DFT results

Task: estimate the HSE06 result for interstitial O near the interface of SiO2 on Si(001) under 1.5% biaxial tension (5.1 Å into the amorphous SiO2 from interface 2, bonded to 1 O + 1 Si at charge 0, bonded to 2 Si at charge -2) (remark: one site in one model; shallow levels aren't counted; the defect moves or rebonds away from this site; its depth differs with its charge).
Answer: stable charge state at the Si VBM 0.00 e and most stable charge state for a Fermi level at the Si conduction-band edge -2 e